Computed values

SnInAg (Ima2); HSE06; electronic density of states near the Fermi level (within about 0.2 eV) 0.339 states/eV per atom
AuNiIr4 (P4/mmm); r²SCAN; electronic density of states near the Fermi level (within about 0.2 eV) 1.003 states/eV per atom
LaCu2Ge2 (I4/mmm); optB88-vdW; electronic density of states near the Fermi level (within about 0.2 eV) 0.292 states/eV per atom
Co2CaSi2 (I4/mmm); PBEsol; electronic density of states near the Fermi level (within about 0.2 eV) 0.420 states/eV per atom; direction-averaged ωp 4.094 eV; intraband plasma frequency ωp (E ∥ ab) 3.676 eV; Drude ħω_p (c-axis component) 4.823 eV; ⟨ρλ⟩ (orientational average) 14.92 10⁻¹⁶ Ω m²; ρ0λ within the basal plane 17.08 10⁻¹⁶ Ω m²
VB4 (Immm); PBEsol; electronic density of states near the Fermi level (within about 0.2 eV) 0.310 states/eV per atom; VRH shear modulus G 245.0 GPa; VRH Young's modulus 563.4 GPa; polycrystalline Poisson's ratio ν (Hill average) 0.150; aggregate compressional wave velocity VP 12.11 km s⁻¹; transverse wave speed cT in a polycrystalline solid 7.774 km s⁻¹
NiNb5 (Cmmm), at 15 GPa; r2SCAN+rVV10; electronic density of states near the Fermi level (within about 0.2 eV) 0.864 states/eV per atom
Mo3S2Se4 (P-3m1); LDA; electronic density of states near the Fermi level (within about 0.2 eV) 0.410 states/eV per atom
Pd2CoCr (P4/mmm); r²SCAN (remark: doubtful); electronic density of states near the Fermi level (within about 0.2 eV) 0.921 states/eV per atom; mean carrier speed at the Fermi energy 3.743 10⁵ m/s; electron spin polarization in an energy window around EF 10.36 %
RhSrGe3 (I4mm), at 5 GPa; vdW-DF2; electronic density of states near the Fermi level (within about 0.2 eV) 0.389 states/eV per atom
NbFePtPd (I-4m2); mBEEF; electronic density of states near the Fermi level (within about 0.2 eV) 0.617 states/eV per atom; mean carrier speed at the Fermi energy 3.148 10⁵ m/s; electron spin polarization in an energy window around EF -48.40 %; largest single-site spin moment (m_max) 2.543 μ_B
ZnCuNiMg (F-43m), at 2.5 GPa; r²SCAN; electronic density of states near the Fermi level (within about 0.2 eV) 0.395 states/eV per atom; mean carrier speed at the Fermi energy 8.203 10⁵ m/s
trigonal BaSi2, at 4 GPa; HSE06 (remark: doubtful); electronic density of states near the Fermi level (within about 0.2 eV) 0.226 states/eV per atom
Rh4Ta3Hf (Cm), -0.8% biaxial strain parallel to (001); optB86b-vdW; electronic density of states near the Fermi level (within about 0.2 eV) 0.759 states/eV per atom
MoNbB2 (Pmc21); r²SCAN; electronic density of states near the Fermi level (within about 0.2 eV) 0.406 states/eV per atom
Ba2CuZnO4 (P4/mmm); r²SCAN; electronic density of states near the Fermi level (within about 0.2 eV) 0.088 states/eV per atom
SmKSe2 (R-3m), at 0.5 GPa; PBEsol+U; electronic density of states near the Fermi level (within about 0.2 eV) 1.192 states/eV per atom; mean carrier speed at the Fermi energy 1.384 10⁵ m/s; electron spin polarization in an energy window around EF 68.06 %; largest single-site spin moment (m_max) 5.325 μ_B
gamma-MoC (P-6m2), +3% biaxial strain parallel to (10-10); PBEsol; electronic density of states near the Fermi level (within about 0.2 eV) 0.227 states/eV per atom; mean carrier speed at the Fermi energy 5.209 10⁵ m/s; E_strain 43.45 meV/atom; average in-plane normal stress (+ tensile, − compressive) 21.93 GPa
Ni2SrSi2N (I4/mmm), uniaxial strain ∥ [100]: +3%; LDA; electronic density of states near the Fermi level (within about 0.2 eV) 0.335 states/eV per atom; E_strain 4.793 meV/atom; uniaxial stress (+ tensile, − compressive) 3.779 GPa
SnAgBa (P4/nmm); WC; electronic density of states near the Fermi level (within about 0.2 eV) 0.695 states/eV per atom
HfNbTa2N4 (Pmm2); rVV10; electronic density of states near the Fermi level (within about 0.2 eV) 0.446 states/eV per atom
CaLi2As2 (P-3m1); PBEsol; electronic density of states near the Fermi level (within about 0.2 eV) 0.548 states/eV per atom; direction-averaged ωp 4.417 eV; intraband plasma frequency ωp (E ∥ ab) 5.343 eV; Drude ħω_p (c-axis component) 1.200 eV; ⟨ρλ⟩ (orientational average) 14.33 10⁻¹⁶ Ω m²; ρ0λ within the basal plane 9.861 10⁻¹⁶ Ω m²
NbWB (Cmcm); WC; electronic density of states near the Fermi level (within about 0.2 eV) 0.325 states/eV per atom
LuGeTe (P4/nmm), with the lattice vectors of ScGeTe; TM; electronic density of states near the Fermi level (within about 0.2 eV) 0.439 states/eV per atom
GaCuPdIr (F-43m), +2% biaxial strain parallel to (001); rev-vdW-DF2; electronic density of states near the Fermi level (within about 0.2 eV) 0.340 states/eV per atom; mean carrier speed at the Fermi energy 5.845 10⁵ m/s; E_strain 6.034 meV/atom; average in-plane normal stress (+ tensile, − compressive) 3.513 GPa
Ti3NbC2N2 (Cmmm); r2SCAN+SOC; electronic density of states near the Fermi level (within about 0.2 eV) 0.355 states/eV per atom
GaAl3N3As (Cm), at 4 GPa; r²SCAN; electronic density of states near the Fermi level (within about 0.2 eV) 0.064 states/eV per atom
Bi2AlGa (R3m); PBEsol; electronic density of states near the Fermi level (within about 0.2 eV) 0.055 states/eV per atom
Al2Fe7 (P-3m1); PBEsol; electronic density of states near the Fermi level (within about 0.2 eV) 0.886 states/eV per atom; electron spin polarization in an energy window around EF -16.94 %; VRH shear modulus G 78.62 GPa; VRH Young's modulus 204.2 GPa; C11 327.7 GPa; C12 102.8 GPa
Zr6Ga2Al (P-62m); r2SCAN-L; electronic density of states near the Fermi level (within about 0.2 eV) 1.185 states/eV per atom
InScLuMg (F-43m), with the lattice vectors of MgLaScIn; PBEsol; electronic density of states near the Fermi level (within about 0.2 eV) 0.846 states/eV per atom; mean carrier speed at the Fermi energy 3.095 10⁵ m/s; direction-averaged ωp 3.145 eV; ⟨ρλ⟩ (orientational average) 18.08 10⁻¹⁶ Ω m²
Mo5Cu (Cmmm); vdW-DF3-opt2; electronic density of states near the Fermi level (within about 0.2 eV) 1.093 states/eV per atom
CuRhRuTa (Pmmm); AM05; electronic density of states near the Fermi level (within about 0.2 eV) 0.919 states/eV per atom; mean carrier speed at the Fermi energy 2.748 10⁵ m/s